Calculated properties

Y2MgHfSb2 in P-4m2 was studied in r2SCAN, where its phonon-limited resistivity at 300 K along the best direction in r2SCAN equals 40.15 μΩ cm, its ratio of the highest to the lowest resistivity by direction in r2SCAN equals 2.98, its phonon-limited resistivity at 77 K by Ziman's formula in r2SCAN equals 9.97 μΩ cm, its rise of the phonon-limited resistivity with temperature at 300 K in r2SCAN equals 0.35 % per K, its Drude lifetime of the electrons at 300 K in r2SCAN equals 11.7 fs and its plasma energy in r2SCAN equals 2.85 eV.
V2CP MAX phase in P63/mmc was studied in r2SCAN, where its phonon-limited resistivity at 300 K along the best direction in r2SCAN equals 15.16 μΩ cm.
cubic LiMgPt2 in Fm-3m was studied in r2SCAN, where its phonon-limited resistivity at 300 K along the best direction in r2SCAN equals 3.38 μΩ cm, its ratio of the highest to the lowest resistivity by direction in r2SCAN equals 1, its phonon-limited resistivity at 77 K by Ziman's formula in r2SCAN equals 0.68 μΩ cm, its rise of the phonon-limited resistivity with temperature at 300 K in r2SCAN equals 0.356 % per K, its Drude lifetime of the electrons at 300 K in r2SCAN equals 26.8 fs and its plasma energy in r2SCAN equals 7.36 eV.
tetragonal Na2PdH2 in I4/mmm was studied in r2SCAN, where its phonon-limited resistivity at 300 K along the best direction in r2SCAN equals 24.99 μΩ cm, its ratio of the highest to the lowest resistivity by direction in r2SCAN equals 13.41, its phonon-limited resistivity at 77 K by Ziman's formula in r2SCAN equals 4.47 μΩ cm, its rise of the phonon-limited resistivity with temperature at 300 K in r2SCAN equals 0.50 % per K, its Drude lifetime of the electrons at 300 K equals 47.0 fs and its plasma energy in r2SCAN equals 1.70 eV.
Within r2SCAN, tetragonal LiOsAl2 in P4/mmm is found to have a phonon-limited resistivity at 300 K along the best direction in r2SCAN of 14.97 μΩ cm, a ratio of the highest to the lowest resistivity by direction in r2SCAN of 1.15, a phonon-limited resistivity at 77 K by Ziman's formula in r2SCAN of 2.06 μΩ cm, a rise of the phonon-limited resistivity with temperature at 300 K in r2SCAN of 0.39 % per K, a Drude lifetime of the electrons at 300 K in r2SCAN of 17.1 fs and a plasma energy in r2SCAN of 4.18 eV.
CsCl-type MgRh was studied in r2SCAN, where its phonon-limited resistivity at 300 K along the best direction in r2SCAN equals 4.39 μΩ cm, its ratio of the highest to the lowest resistivity by direction in r2SCAN equals 1, its phonon-limited resistivity at 77 K by Ziman's formula equals 0.77 μΩ cm, its rise of the phonon-limited resistivity with temperature at 300 K in r2SCAN equals 0.36 % per K, its Drude lifetime of the electrons at 300 K in r2SCAN equals 21.5 fs and its plasma energy in r2SCAN equals 7.21 eV.
Within r2SCAN, tetragonal Pt2BeZn in P4/mmm is found to have a phonon-limited resistivity at 300 K along the best direction in r2SCAN of 3.32 μΩ cm, a ratio of the highest to the lowest resistivity by direction in r2SCAN of 1.33, a phonon-limited resistivity at 77 K by Ziman's formula of 0.66 μΩ cm, a rise of the phonon-limited resistivity with temperature at 300 K in r2SCAN of 0.376 % per K, a Drude lifetime of the electrons at 300 K in r2SCAN of 20.6 fs and a plasma energy in r2SCAN of 7.73 eV.
tetragonal SrRhSi in P4/nmm was studied in r2SCAN, where its phonon-limited resistivity at 300 K along the best direction in r2SCAN equals 16.57 μΩ cm, its ratio of the highest to the lowest resistivity by direction in r2SCAN equals 1.36, its phonon-limited resistivity at 77 K by Ziman's formula in r2SCAN equals 3.12 μΩ cm, its rise of the phonon-limited resistivity with temperature at 300 K in r2SCAN equals 0.37 % per K, its Drude lifetime of the electrons at 300 K in r2SCAN equals 20.1 fs and its plasma energy in r2SCAN equals 3.48 eV.
cubic Y3MgN in Pm-3m was studied in r2SCAN, where its phonon-limited resistivity at 300 K along the best direction in r2SCAN equals 142.76 μΩ cm, its ratio of the highest to the lowest resistivity by direction in r2SCAN equals 1, its phonon-limited resistivity at 77 K by Ziman's formula in r2SCAN equals 28.34 μΩ cm, its rise of the phonon-limited resistivity with temperature at 300 K in r2SCAN equals 0.35 % per K, its Drude lifetime of the electrons at 300 K in r2SCAN equals 11.5 fs and its plasma energy in r2SCAN equals 1.73 eV.
LiCu2Ge in Fm-3m was studied in r2SCAN, where its phonon-limited resistivity at 300 K along the best direction in r2SCAN equals 7.22 μΩ cm, its ratio of the highest to the lowest resistivity by direction in r2SCAN equals 1, its phonon-limited resistivity at 77 K by Ziman's formula equals 1.31 μΩ cm, its rise of the phonon-limited resistivity with temperature at 300 K in r2SCAN equals 0.358 % per K, its Drude lifetime of the electrons at 300 K in r2SCAN equals 11.4 fs and its plasma energy in r2SCAN equals 7.71 eV.
tetragonal CaAl4 in I4/mmm was studied in r2SCAN, where its phonon-limited resistivity at 300 K along the best direction in r2SCAN equals 18.42 μΩ cm.
V2GeC MAX phase was studied in r2SCAN, where its phonon-limited resistivity at 300 K along the best direction in r2SCAN equals 28.36 μΩ cm, its ratio of the highest to the lowest resistivity by direction in r2SCAN equals 1.09, its phonon-limited resistivity at 77 K by Ziman's formula in r2SCAN equals 2.38 μΩ cm, its rise of the phonon-limited resistivity with temperature at 300 K in r2SCAN equals 0.45 % per K, its Drude lifetime of the electrons at 300 K in r2SCAN equals 9.6 fs and its plasma energy in r2SCAN equals 4.17 eV.
cubic NbO in Pm-3m was studied in r2SCAN, where its phonon-limited resistivity at 300 K along the best direction in r2SCAN equals 18.54 μΩ cm, its ratio of the highest to the lowest resistivity by direction in r2SCAN equals 1, its phonon-limited resistivity at 77 K by Ziman's formula equals 2.06 μΩ cm, its rise of the phonon-limited resistivity with temperature at 300 K in r2SCAN equals 0.39 % per K, its Drude lifetime of the electrons at 300 K in r2SCAN equals 9.1 fs and its plasma energy in r2SCAN equals 5.38 eV.
MoGeSi in P4/nmm was studied in r2SCAN, where its phonon-limited resistivity at 300 K along the best direction in r2SCAN equals 11.74 μΩ cm, its ratio of the highest to the lowest resistivity by direction in r2SCAN equals 1.46, its phonon-limited resistivity at 77 K by Ziman's formula in r2SCAN equals 1.44 μΩ cm, its rise of the phonon-limited resistivity with temperature at 300 K in r2SCAN equals 0.40 % per K, its Drude lifetime of the electrons at 300 K in r2SCAN equals 51.4 fs and its plasma energy in r2SCAN equals 2.53 eV.
Within r2SCAN, YbGaAl in P-3m1 is found to have a phonon-limited resistivity at 300 K along the best direction in r2SCAN of 13.32 μΩ cm, a ratio of the highest to the lowest resistivity by direction in r2SCAN of 2.94, a phonon-limited resistivity at 77 K by Ziman's formula of 2.51 μΩ cm, a rise of the phonon-limited resistivity with temperature at 300 K in r2SCAN of 0.37 % per K, a Drude lifetime of the electrons at 300 K in r2SCAN of 59.0 fs and a plasma energy in r2SCAN of 2.20 eV.
Within r2SCAN, cubic LiPtTe in F-43m is found to have a phonon-limited resistivity at 300 K along the best direction in r2SCAN of 22.01 μΩ cm, a ratio of the highest to the lowest resistivity by direction in r2SCAN of 1, a phonon-limited resistivity at 77 K by Ziman's formula in r2SCAN of 4.41 μΩ cm, a rise of the phonon-limited resistivity with temperature at 300 K in r2SCAN of 0.351 % per K, a Drude lifetime of the electrons at 300 K in r2SCAN of 6.7 fs and a plasma energy in r2SCAN of 5.77 eV.